crystal; space group; functional; remark; excess enthalpy over a mechanical mixture of P-6m2 AlBNP and P-6m2 AlBNSb [meV/atom]
Al3B3N3SbP2; P-62m; vdW-DF-cx; doubtful: it includes the strain energy of another functional's geometry; -53.53